First-principles data

YZnAsO (space group P4/nmm, tetragonal), point defect V_{O} by r2SCAN with HSE06 band edges (remark: further charges may be stable) => double donor level (2+/1+) above E_v 0.33 eV, double donor level (2+/1+) below E_c 1.46 eV, donor level (1+/0) above E_v 1.09 eV, donor level (1+/0) below E_c 0.70 eV
CuAlGeS4 (space group I-4, tetragonal), point defect Si_{Al} by r2SCAN with HSE06 band edges => number of unpaired electrons per defect of charge +1 0.00, number of unpaired electrons per defect of charge 0 1, number of unpaired electrons per defect of charge -1 0.00, number of unpaired electrons per defect of charge -2 1, number of unpaired electrons per defect of charge -3 0.00
CdSiAsP (space group I212121), O on P's site by r2SCAN with HSE06 band edges (remark: further charges may be stable) => transition level (1+/1-) above E_v 1.35 eV, transition level (1+/1-) below E_c 0.49 eV
Mg6GeO8 (space group Fm-3m, cubic), point defect Cl_{O}, reduced coordinates (0.23, 0, 0), position 24e by r2SCAN with HSE06 band edges (remark: further charges may be stable) => transition level (1+/1-) above E_v 5.10 eV, transition level (1+/1-) below E_c 1.08 eV